DFT results

La2Al3In [Pmm2], Ge substituting for Al (next to 3 Al), 1 in 12
functional: PBE+D3(BJ)
average DOS within approximately ±0.4 eV of the Fermi level: 0.628 states/eV per atom

Pt7Au [Fm-3m, no. 225], palladium dopant on a platinum site (next to 2 Au and 10 Pt), dopant: Pd, 3.57%
functional: PBEsol
average DOS within approximately ±0.4 eV of the Fermi level: 1.272 states/eV per atom

IrCuAl4 [I422, no. 97], neutral iridium monovacancy, cell size N_atoms = 24
functional: PBE
average DOS within approximately ±0.4 eV of the Fermi level: 0.384 states/eV per atom

TiMoCo6 [P-6m2, no. 187], neutral hydrogen interstitial, cell size N_atoms = 24
functional: r²SCAN+rVV10
average DOS within approximately ±0.4 eV of the Fermi level: 0.830 states/eV per atom

Si3C [P-4m2, no. 115], antimony dopant on a silicon site (next to 4 Si), dopant: Sb, 3.33%
functional: revTPSS
average DOS within approximately ±0.4 eV of the Fermi level: 0.117 states/eV per atom

La3InC [Pm-3m, no. 221], neutral indium monovacancy, cell size N_atoms = 40
functional: PBEsol
average DOS within approximately ±0.4 eV of the Fermi level: 0.792 states/eV per atom

AgAl3 [P4/mmm], Si substituting for Al (next to 4 Ag and 8 Al), under -1% of biaxial strain in the (001) plane, 8.33% Si
functional: PBE
average DOS within approximately ±0.4 eV of the Fermi level: 0.357 states/eV per atom

bilayer iridate Sr3Ir2O7 [Ccce, no. 68], neutral oxygen monovacancy (site 1 of 3), cell size N_atoms = 48
functional: r²SCAN+rVV10
remark: doubtful
average DOS within approximately ±0.4 eV of the Fermi level: 0.510 states/eV per atom

Pt3NiAl4 [R3], neutral Al vacancy (next to 6 Al, 2 Ni and 5 Pt), under -0.5% of biaxial strain in the (0001) plane ({111} on the underlying cubic axes), 32-atom cell
functional: r2SCAN
remark: doubtful
average DOS within approximately ±0.4 eV of the Fermi level: 0.357 states/eV per atom

HfTiW2O8 [P1, no. 1]
functional: LAK
average DOS within approximately ±0.4 eV of the Fermi level: 0.404 states/eV per atom

A15 Mo3Si [Pm-3n, no. 223], gallium dopant on a silicon site, substituted fraction x = 1/8
functional: PBE
average DOS within approximately ±0.4 eV of the Fermi level: 0.500 states/eV per atom

WMoB4 [P-3m1, no. 164], neutral boron monovacancy (site 3 of 4), cell size N_atoms = 48
functional: PBEsol
average DOS within approximately ±0.4 eV of the Fermi level: 0.311 states/eV per atom

AgCdSb [F-43m, no. 216], tin dopant on an antimony site, substituted fraction x = 1/8
functional: PBEsol
average DOS within approximately ±0.4 eV of the Fermi level: 0.340 states/eV per atom

AgSbTe2 [R-3m, no. 166], lead dopant on a silver site, substituted fraction x = 1/7
functional: PBE
average DOS within approximately ±0.4 eV of the Fermi level: 0.245 states/eV per atom

CsTe2O6 [R-3m], As substituting for Te (site 1 of 2), 1 in 8
functional: PBEsol
average DOS within approximately ±0.4 eV of the Fermi level: 0.079 states/eV per atom

TiVO4 [P-421m, no. 113], neutral hydrogen interstitial, cell size N_atoms = 24
functional: PBEsol
average DOS within approximately ±0.4 eV of the Fermi level: 0.377 states/eV per atom
spin polarisation near the Fermi level: 85.14 %
net magnetic moment of the simulation cell (spin only): 5 μ_B
largest local spin magnetic moment μ_spin: 0.903 μ_B